crystal & system & functional & volume per cation at the transition state [Å³] & computed VBM–CBM gap (at the transition state) [eV] \\
\hline
Hf0.5Zr0.5O2:Ba (Pca2₁, 3.12% cation-site substitution, 1.56% of O sites vacant for charge balance) & (111) film at +2% biaxial strain, one quasi-random Zr16Hf15BaO63 cell, uniform polarization reversal with oxygen crossing the cation planes, through Pbcm & r2SCAN+rVV10 & 34.02 & 4.07 \\